Computed values

We ran PBEsol on Y5Pb3 intermetallic (P63/mcm, No. 193) and found that its cell length a is 8.949 Å and its lattice constant c is 6.552 Å.

When chalcopyrite ZnGeAs2 is calculated with optB86b-vdW, the elastic modulus C33 is 97.1 GPa, the elastic modulus C44 is 49.9 GPa and the elastic modulus C66 is 49.0 GPa.

We ran r2SCANh on BaB6 (barium boride) (Pm-3m, No. 221) and found that its calculated smallest direct band-gap energy Eg,dir is 0.46 eV.

When B2 ZrRu is calculated with vdW-DF2, the magnetic moment is 0.00 μB/atom.